compound, system, functional, remark, result
free-standing (101) slab of polar orthorhombic (Pca21) Hf₀.₅Zr₀.₅O₂ with 8 cation layers, "polar axis c, Hf and Zr in alternate planes, with 1 × (3 O replaced by 2 N) on each face per 37 Å² cell, faces named by its polarization as cut", r2SCAN on r2SCAN+rVV10 geometries, "not checked against measurements; the film left that phase as it relaxed, and what it became depends on the search; the bare film is only metastable", "energy change from the bare film (per 3 O replaced by 2 N, taking up NH3 and giving off H2O, negative if favorable) 4.037 eV"
free-standing (011) slab of polar orthorhombic (Pca21) HfO₂ with 8 cation layers, "polar axis ∥ c, double-sided H₂O adsorption at 2 per 37 Å² per face", r2SCAN on r2SCAN+rVV10 geometries, the same calculation in r2SCAN+rVV10 missed its lab check; includes the effect of the field from its faces' net charge; the bare film is only metastable, "energy change from the bare film (per H2O taken up, negative if favorable) -1.718 eV"
a free-standing (111) film of 10 cation layers cut from polar orthorhombic (Pca21) ZrO2, "polar axis c, with 1 × (OH⁻ added on the positive face and H⁺ added on the negative face) per 46 Å² cell", r2SCAN on r2SCAN+rVV10 geometries, not checked against measurements; the bare film is only metastable, "energy change from the bare film (per pair of charges put on the faces, taking up H2O, negative if favorable) -2.992 eV"